LiNiFeF6 in P4_2nm (element: Li) was studied in r2SCAN+U, where its hull distance of the fully Li-depleted structure equals 47 meV atom⁻¹.
Ba2As in P-3m1 was studied in DFT (r2SCAN), where its net magnetization equals 0.00 Bohr magnetons per atom.
Within DFT (r2SCAN), LuY2H4 in P-3m1 is found to have a D_calc of 5.82 g/cm^3, an energy relative to competing phases of 62 meV atom⁻¹, a cohesive energy of 3.75 eV per atom and a DOS at the Fermi level of 0.30 per eV per atom.
Within r2SCAN+rVV10 with independent particles and G0W0's gap, Ba2PBr in R-3m (gap: G0W0, wavelength: 450, thickness: 500) is found to have a polarization anisotropy of the absorption onset of 0.08 eV, an absorption coefficient at 450 nm of 8.87 per μm, a theoretical maximum solar cell efficiency for a film 500 nm thick of 15.8 % and an independent-particle electronic dielectric constant of 5.00.
La2Pd3Ge5 in Ibam was studied in DFT (r2SCAN), where its net magnetization equals 0.00 Bohr magnetons per atom.
Nb2Se3S in P3m1 was studied in optB86b-vdW, where its calculated electronic band gap equals 0.00 eV.
Sr4La3Te4Cl6 in R-3m was studied in DFT (r2SCAN), where its shear modulus equals 17 GPa and its elastic modulus equals 45 GPa.
Na2TiPoO6 in R-3 was studied in DFT (r2SCAN), where its formation enthalpy equals -1.87 eV per atom.
NiPt4Ga3 in Pbam was studied in DFT (PBE), where its shear modulus equals 47 GPa and its elastic modulus equals 130 GPa.
Within r2SCAN+rVV10, RbAu in Pnma is found to have a net magnetization of 0.00 Bohr magnetons per atom.
Within r2SCAN linear response, mean field, K2Ra2V3F12 in P3m1 (transition: Curie) is found to have a mean-field TC from linear-response exchange parameters of 826 K.
Within rev-vdW-DF2, CdGaCl4 in P-1 is found to have an average volume per atom of 27.0 Å³/atom.